Simulation summary

1. CaYPd$_2$ in P1: r2SCAN net moment 0.00 μB per atom
2. LaCu in Pm-3m: PBE net moment 0.00 μB per atom
3. DyPaO4 in P4/mmm: r2SCAN energy of formation -4.04 eV per atom
4. ZnTe:As ([As] = 10^17.45 cm⁻³, growth temperature 700 °C, anion share 0.47): VASP (PBEsol with hybrid band edges) log10 of the holes per cm³ 17.36, acceptor level 0.0495 eV, log10 of the compensating charge per cm³ 13.26, supersaturation -0.411 eV